a single Sn adatom at an A step (with a square microfacet) of Hf(0001); transition-state theory on r²SCAN+rVV10 with PBEsol's prefactor (remark: this method missed its lab check on barriers; the slab's magnetism may be an artefact); k_hop,down per path (T = 25 °C): 4.5e-08 s⁻¹; k_hop,down per path (T = 100 °C): 0.00039 s⁻¹; k_hop,down per path (T = 250 °C): 12 s⁻¹; k_hop,down per path (T = 400 °C): 3600 s⁻¹
reaction Ir(EtCp)(cod)* + H* → Ir(cod)* + EtCpH* on Ir(211), EtCpH: 1-ethylcyclopentadiene, cod: 1,5-cyclooctadiene; harmonic transition-state theory on r²SCAN+rVV10//rev-vdW-DF2 (remark: the same calculation in rev-vdW-DF2 missed its lab check on barriers; the saddle is only one stage's, and another may be higher; the barrier may be far too high, as the path may not begin at the reactant's lowest pose; DFT didn't follow the whole path); log10 of the reverse rate coefficient in s⁻¹ per surface site at 300 °C, for unit coverages of the reacting species: -11.9
the transition state of the gas-phase oxidative addition Rh(acac)(cod) + SiH2Cl2 → Rh(SiH2Cl)(acac)(cod)Cl, singlet path; acac: acetylacetonate, cod: 1,5-cyclooctadiene; ωB97X-D3(BJ); breaking Si–Cl bond length: 2.18 angstrom; Mayer bond order for the Si-Cl bond being cleaved: 0.85; Rh-Si distance (forming bond): 2.78 angstrom; Mayer bond index for the forming Rh-Si bond: 0.20; Rh-Cl distance (forming bond): 2.51 angstrom; Mayer bond index for the forming Rh-Cl bond: 0.44
cubic aluminum (space group Fm-3m), adsorbed Cl* on the (111) facet, surface: vicinal (332) (unreconstructed), step: B (close-packed, triangular microfacet), terrace width: 13.1 Å, coverage: 1 Cl/8.5 Å of step, adsorption site: mid-terrace, coordination: 2 Al_terrace; DFT-PBEsol (remark: converged only to about 0.04 eV); work function change relative to the clean surface: 0.13 eV
ZrC (space group Fm-3m), F trapped at a vacancy of Zr, F next to 5 Zr and 2 C, host C displaced off the lattice sites, including the vacancy's formation, F taken from HF with release of H2, removed Zr referred to the pure element; DFT-r2SCAN (remark: not checked against measurements); solution energy without ZPE correction: 5.42 eV; heat of solution with zero-point correction: 5.35 eV
clean α-Al2O3(0001), etch step Cl2(g) → Cl (on 1 Al) + Cl (on 1 O), with the surface's O-Al formed (Cl2 breaking its Cl-Cl bond), 1.37 nm² supercell; transition-state theory on r²SCAN+rVV10 (remark: not checked against measurements); base-10 logarithm of the forward rate per unoccupied site in s⁻¹, from the gas at 1 Torr, 250 °C: 4.3; base-10 logarithm of the forward rate per unoccupied site in s⁻¹, from the gas at 1 Torr, 600 °C: 3.6; log10(k/s⁻¹) from the adsorbed state at 25 °C: 5.7; log10(k/s⁻¹) from the adsorbed state at 250 °C: 8.5; log10(k/s⁻¹) from the adsorbed state at 600 °C: 10.1
magnesium oxide, Na-vacancy pair (Na_Mg–V_Mg), charge +1, spin 2, about C2v symmetry, nucleus: O with 6 Mg at 2.07 to 2.14 Å, 5.01 Å from the atom with the most spin, mean of 4 alike; DD-PBE0 on HSE06 geometries; ¹⁷O isotropic hyperfine coupling constant: -0.65 MHz; anisotropic part b of the ¹⁷O hyperfine interaction (A∥ = a_iso + 2b): -1.20 MHz; e²qQ/h for ¹⁷O: -0.69 MHz; net unpaired spin inside the atomic Voronoi polyhedron: 0.025 electrons
SiCl4 adsorbed on a silicon-terminated C54 TiSi2(111) surface already carrying 3.7 CH3CH(CH3)O per square nanometer, supercell area of 1.36 nm²; rev-vdW-DF2 (remark: this method missed its lab check on clean surfaces; the surface itself rearranges); chemisorption or physisorption energy (negative if bound): -0.50 eV; shift in adsorption energy vs. the clean surface (positive if weaker): -0.11 eV
free-standing (101) slab of tetragonal (P42/nmc) Hf0.5Zr0.5O2 with 6 cation layers, indexed on a 3.6 × 3.6 × 5.2 Å cell, Hf and Zr in alternate planes, bare, doped with 1 Ta for Hf and 1 N for O per 45 Å² cell, dopants in the middle layers; r²SCAN+rVV10 (remark: not checked against measurements; the doped film is only metastable); solution energy, taking up monoclinic TaON and giving off monoclinic HfO2: 0.599 eV per Ta; magnitude of the doping-induced change in the vacuum-level step: 0.01 eV
hydroxylated monoclinic HfO2(-111), with 2.3 terminal OH and 2.3 bridging OH per nm², O atom (bonded to H and Si, and to Hf of the surface; donating an H bond to O) of intact adsorbed SiMe3(OH), coverage 0.76 per nm²; PBEsol ΔSCF on r²SCAN+rVV10 geometries (remark: not checked against measurements); core-level O 1s binding-energy shift (relative to O bonded to H and Si in gaseous SiMe3(OH)): -1.03 eV
(110) surface of molybdenum, initially bare, with 14.3 hydrogen atoms added per square nanometer, recoil ejection of MoH from the surface, collective kick of the MoH unit (shared ligands in) along the surface normal, outward, 10 Mo–Mo, 2 Mo–H and 2 H–Mo bonds to the surface, Mo at −1.08 Å relative to the highest atom, 0.84 nm² cell, 0 K; PBEsol on r²SCAN geometries (remark: the same calculation in r2SCAN missed its lab check on differences between elements' cohesive energies); energy cost of removing a neutral MoH group with both fragment and surface held rigid: 10.07 eV
Ru (space group P63/mmc), ordered alloy with Ir on 1 of 16 Ru sites, neutral Ru15Ir cell of symmetry P-6m2, in tension along [0001], other stresses relaxed; DFT-PBEsol; true stress σ at a tensile strain of 1%: 6.00 GPa; true stress σ at a tensile strain of 2.5%: 14.4 GPa; true stress σ at a tensile strain of 5%: 27.2 GPa; true stress σ at a tensile strain of 7.5%: 37.9 GPa; true stress σ at a tensile strain of 10%: 46.0 GPa; true stress σ at a tensile strain of 10.3%: 45.7 GPa
a-In-Zn-O (cation ratio In:Zn = 2:1), Zn atom (bonded to 4 O; 3.98 Å from the defect) at an O vacancy holding two H (charge +2; as one H on metal and a hydroxyl; the missing O was bonded to 4 In; nearest metals In at 1.9 Å, In at 2.0 Å, In at 2.4 Å, In at 2.6 Å and In at 3.3 Å); HSE06 on r²SCAN geometries (remark: such values missed their lab check; a learned potential made the glass; includes a lasting rearrangement of the glass); nuclear quadrupole coupling constant C_Q of ⁶⁷Zn: 44.4 MHz
trigonal ditungsten carbide (space group P-31m), vanadium interstitial; DFT-r2SCAN (remark: not checked against measurements); dissolution energy of V, referenced to bulk V: 3.85 eV
β-ZrF4(100) with one added ZrF4 unit, reaction Zr* + 4 F* + 4 H2O(g) → Zr(OH)4(g) + 4 HF(g) at the added Zr atom (originally bonded to 6 F), 1.54 nm² supercell; HSE06-D3(BJ)//r²SCAN+rVV10 (remark: r2SCAN+rVV10 missed its lab check on which materials etch); overall ΔE per removed atom: 3.86 eV
the gas-phase dissociative ionization e⁻ + TiCl3(hmds) → TiCl2(hmds) + Cl⁺ + 2 e⁻, hmds: bis(trimethylsilyl)amido; PBE0-D3(BJ)//ωB97X-D3(BJ) (remark: not checked against measurements); 0 K thermochemical limit for the reaction: 16.87 eV